{"formula": "HCl-covered Ge(111):H (one H atop each top-layer Ge atom, 4.8 adsorbed HCl per nm²)", "case": "removal of one surface atom as GeCl4(g), cell area 1.25 nm²", "xc": "RPBE//r2SCAN+rVV10", "remark": "not checked against measurements; a rebuilt layer, which a real surface needn't reach; an upper bound", "energy cost of removal at the easiest site found, with any ligands abstracted from the surface [eV]": 2.07}
{"formula": "H-covered GaN(10-10) at a coverage of 4.1 H atoms/nm², starting from the clean surface", "case": "removal of one surface atom as NH3(g), cell area 0.99 nm²", "xc": "rev-vdW-DF2//r2SCAN+rVV10", "remark": "not checked against measurements; an upper bound", "energy cost of removal at the easiest site found, with any ligands abstracted from the surface [eV]": 3.31}
{"formula": "monolayer-H-terminated 4H-SiC(000-1), one H per surface C atom, after adsorbing 1.0 HF per nm²", "case": "removal of one surface atom as SiF(g), cell area 0.98 nm²", "xc": "HSE06//r2SCAN+rVV10", "remark": "not checked against measurements; a rebuilt layer, which a real surface needn't reach; an upper bound; on the hexagonally stacked one of this polytype's two terraces", "energy cost of removal at the easiest site found, with any ligands abstracted from the surface [eV]": 9.06}